Calculated properties

Formula; Case; Functional; Remark; Core-level Hf 4f7/2 binding-energy shift (relative to the substrate's own line) [eV]; Initial-state part of the Hf 4f7/2 shift (relative to the substrate's own line) [eV]; Final-state (screening) part of the Hf 4f7/2 shift (relative to the substrate's own line) [eV]
HfO₂(-111) (monoclinic, clean surface); "surface Hf atom (bonded to 6 O, and to N of the adsorbate; 1.1 Å below the adsorbate-free surface's top heavy atom) beside intact adsorbed NF3, at a coverage of 0.76/nm²"; r²SCAN ΔSCF on r²SCAN+rVV10 geometries; "its lab check passed, but had no case like this; at best metastable, as a reacted form is lower; less sure for a transition metal in a compound"; 0.26; 0.18; 0.08